DFT results

Zn2Al (P-3m1); r2SCAN+rVV10; net spin moment 0.00 μB/atom
Ac4Be3O9 (R3); r²SCAN; net spin moment 0.00 μB/atom